DFT results

Pca2₁ Hf₀.₅Zr₀.₅O₂ with 3.12% Te on the cation sites (stress-free, one quasi-random Zr16Hf15TeO64 cell) was studied in r2SCAN+rVV10, where its average Born effective charge of Te equals 5.55 e, its average Born effective charge of Hf equals 5.27 e, its average Born effective charge of Zr equals 5.34 e and its average Born effective charge of O equals -2.66 e.